First-principles data

With PBEsol on HSE06 geometries, we obtain for substitutional Mn in diamond-cubic Ge in Fd3̄m (at the measured lattice, charge -1, spin 2, about Cs symmetry, nucleus: Ge with 3 Ge at 2.43 to 2.45 Å and 1 Mn at 2.50 Å, 2.5 Å from the atom with the most spin) (remark: the isotropic part lacks core polarization) a ⁷³Ge Fermi contact hyperfine interaction of 8.91 MHz and an anisotropic ⁷³Ge hyperfine coupling constant b (A∥ = a + 2b) of 1.51 MHz.
Calculations on P on Ge's site next to P on Si's site in zinc-blende SiGe in F-43m (an ordered alloy, charge +1, spin 1/2, about C3v symmetry, nucleus: Ge with 4 Si at 2.40 Å, 5.98 Å from the atom with the most spin, mean of 3 alike) with DD-PBE0 on HSE06 geometries (remark: the isotropic part lacks core polarization) yield a ⁷³Ge Fermi contact hyperfine interaction of -9.07 MHz and an anisotropic ⁷³Ge hyperfine coupling constant b (A∥ = a + 2b) of -0.51 MHz.
Calculations on F on O's site next to interstitial H in α-quartz GeO2 in P3121 (charge +1, spin 1/2, about C1 symmetry, nucleus: Ge with 3 O at 1.76 to 1.94 Å, part of the defect and with the most spin) with DFT-HSE06 (remark: this charge is never the stable one; the isotropic part lacks core polarization) yield a ⁷³Ge Fermi contact hyperfine interaction of -864 MHz and an anisotropic ⁷³Ge hyperfine coupling constant b (A∥ = a + 2b) of -16.9 MHz.